PBEsol ΔSCF on r²SCAN+rVV10 geometries run on bare Ge(100) p(2×2) surface with tilted dimers, surface Ge atom (bonded to 3 Ge, and to Ru of the adsorbate; 0.3 Å below the adsorbate-free surface's top heavy atom) beside intact adsorbed RuCp2, θ = 0.78 nm⁻² (remark: its lab check passed, but had no case like this; partly dissociated, with a bond stretched by over 18%; a 3p hole stands in for the 3d one) finished: core-level Ge 3d5/2 binding energy (from the vacuum level of the adsorbate-free surface, calibrated to one measured line) = 33.43 eV, core-level Ge 3d5/2 binding-energy shift (relative to the substrate's own line) = -0.39 eV